{"compound": "HfCl3 (hafnium chloride)", "space_group": "P63/mcm", "method": "rev-vdW-DF2", "remark": "has imaginary modes; open d shells are described poorly without a U", "relative energy of a competing C2/m phase (this structure = 0) [eV atom⁻¹]": 0.036, "relative energy of a competing P-1 phase (this structure = 0) [eV atom⁻¹]": 0.004}